Simulation summary

C10H12CdCl2CuN4O7 [P-1] by r2SCAN+rVV10 -> mean Bader effective charge QB of Cu 1.20 e, mean Bader effective charge QB of Cd 1.28 e, mean Bader effective charge QB of C 0.81 e, mean Bader effective charge QB of O -1.24 e, mean Bader effective charge QB of N -1.30 e, mean Bader effective charge QB of H 0.39 e
Pt2NiSn [I4/mmm] by r²SCAN -> mean Bader effective charge QB of Pt -0.65 e, mean Bader effective charge QB of Ni 0.22 e, mean Bader effective charge QB of Sn 1.08 e
InPaGe2O8 [I-4m2] by r²SCAN -> mean Bader effective charge QB of In 2.11 e, mean Bader effective charge QB of Pa 3.12 e, mean Bader effective charge QB of Ge 2.47 e, mean Bader effective charge QB of O -1.27 e
K4CoO4 [P42/nmc] by r2SCAN+U -> mean Bader effective charge QB of K 0.82 e, mean Bader effective charge QB of Co 1.66 e, mean Bader effective charge QB of O -1.24 e
Ba3Sr4In4 [Immm] by r²SCAN -> mean Bader effective charge QB of Ba 1.11 e, mean Bader effective charge QB of Sr 1.18 e, mean Bader effective charge QB of In -2.01 e
Sc9Ni5Ge8 [Immm] by r²SCAN -> mean Bader effective charge QB of Sc 1.48 e, mean Bader effective charge QB of Ni -0.60 e, mean Bader effective charge QB of Ge -1.29 e
Y5ZrPt6 [Immm] by r²SCAN -> mean Bader effective charge QB of Y 1.74 e, mean Bader effective charge QB of Zr 1.81 e, mean Bader effective charge QB of Pt -1.76 e
Nb2Ni3Ge [P6_3/mmc] by r²SCAN -> mean Bader effective charge QB of Nb 0.98 e, mean Bader effective charge QB of Ni -0.51 e, mean Bader effective charge QB of Ge -0.44 e
Nb2PtZn [Pmmm] by r²SCAN -> mean Bader effective charge QB of Nb 0.84 e, mean Bader effective charge QB of Pt -1.37 e, mean Bader effective charge QB of Zn -0.32 e
Ba2Au4Ge3Sb [P-4m2] by r²SCAN -> mean Bader effective charge QB of Ba 1.33 e, mean Bader effective charge QB of Au -0.76 e, mean Bader effective charge QB of Ge 0.09 e, mean Bader effective charge QB of Sb 0.10 e
Mg2WMoN4 [P-6m2] by r²SCAN -> mean Bader effective charge QB of Mg 1.73 e, mean Bader effective charge QB of W 1.86 e, mean Bader effective charge QB of Mo 1.71 e, mean Bader effective charge QB of N -1.75 e
VGa12Al6 [R-3] by r²SCAN -> mean Bader effective charge QB of V 0.23 e, mean Bader effective charge QB of Ga -0.33 e, mean Bader effective charge QB of Al 0.61 e
ordered LaPd3As0.5P0.5 [Pmmn] by r²SCAN -> mean Bader effective charge QB of La 1.68 e, mean Bader effective charge QB of Pd -0.45 e, mean Bader effective charge QB of As -0.38 e, mean Bader effective charge QB of P -0.25 e
Ba4AsSBr2 [P2/m] by r2SCAN+rVV10 -> mean Bader effective charge QB of Ba 1.32 e, mean Bader effective charge QB of As -1.91 e, mean Bader effective charge QB of S -1.54 e, mean Bader effective charge QB of Br -0.91 e
LaZr2F11 [Ibam] by r²SCAN -> mean Bader effective charge QB of La 2.45 e, mean Bader effective charge QB of Zr 2.92 e, mean Bader effective charge QB of F -0.75 e
AgB3O5 [Pna2_1] by r²SCAN -> mean Bader effective charge QB of Ag 0.70 e, mean Bader effective charge QB of B 2.44 e, mean Bader effective charge QB of O -1.60 e
ordered SrNi2Sb1.5As0.5 [P-4m2] by r²SCAN -> mean Bader effective charge QB of Sr 1.39 e, mean Bader effective charge QB of Ni -0.28 e, mean Bader effective charge QB of Sb -0.37 e, mean Bader effective charge QB of As -0.54 e
BaGeSe3 [P2_1/c] by r2SCAN+rVV10 -> mean Bader effective charge QB of Ba 1.51 e, mean Bader effective charge QB of Ge 0.98 e, mean Bader effective charge QB of Se -0.83 e
BaPdAsO6 [P312] by r²SCAN -> mean Bader effective charge QB of Ba 1.71 e, mean Bader effective charge QB of Pd 1.61 e, mean Bader effective charge QB of As 2.85 e, mean Bader effective charge QB of O -1.03 e
Rb3Pb2CeSe6 [C2/m] by r2SCAN+rVV10 -> mean Bader effective charge QB of Rb 0.79 e, mean Bader effective charge QB of Pb 0.99 e, mean Bader effective charge QB of Ce 1.86 e, mean Bader effective charge QB of Se -1.03 e
Ag3RhCl6 [P2_1/c] by r²SCAN -> mean Bader effective charge QB of Ag 0.65 e, mean Bader effective charge QB of Rh 1.01 e, mean Bader effective charge QB of Cl -0.49 e
CsRb2AsBr6 [P21/c] by r2SCAN+rVV10 -> mean Bader effective charge QB of Cs 0.84 e, mean Bader effective charge QB of Rb 0.85 e, mean Bader effective charge QB of As 1.09 e, mean Bader effective charge QB of Br -0.61 e
BaNi3Si2 [P6_3/mmc] by r²SCAN -> mean Bader effective charge QB of Ba 1.18 e, mean Bader effective charge QB of Ni -0.45 e, mean Bader effective charge QB of Si 0.09 e
BaBi2Sb [C2/m] by r2SCAN+rVV10 -> mean Bader effective charge QB of Ba 1.25 e, mean Bader effective charge QB of Bi -0.27 e, mean Bader effective charge QB of Sb -0.71 e